According to r2SCAN with spin–orbit coupling, Ba2 O5 Sb2 (P21/c) has a band gap Eg including spin-orbit coupling (r2SCAN) of 2.15 eV.
At the r2SCAN+rVV10 level, Po1 Se5 Sn6 (C2/m) shows a DOS at EF of 0.002 per eV per atom.
At the r2SCAN+rVV10 level, C16H17ClO (P-1) shows an electron effective mass of 6.40 mₑ.
At the r²SCAN level, Ge3 Pd4 Sb1 Sr2 (P-4m2) shows a reflectance at 450 nm of 40 %, a reflectance at 550 nm of 63 %, a reflectance at 633 nm of 66 % and a reflectance at 650 nm of 68 %.
At the r²SCAN level, Sc2Pt6B (R-3m) shows a bulk modulus B of 213 GPa.
At the r²SCAN level, Ga7 La2 Ni1 (P-4m2) shows an ε2^inter(3 eV) of 17 and an ε2^inter(5 eV) of 8.4.
At the r2SCAN+U level, Ba1 Cr2 Nb2 O11 (C2) shows a mean Ba Bader volume of 24.4 Å^3, a mean Cr Bader volume of 7.8 Å^3, a mean Nb Bader volume of 9.2 Å^3 and a mean O Bader volume of 16.5 Å^3.
At the r²SCAN level, Pt3CuZn2 (P4/mmm) shows a reflectance at 450 nm of 56 %, a reflectance at 550 nm of 58 %, a reflectance at 633 nm of 59 % and a reflectance at 650 nm of 59 %.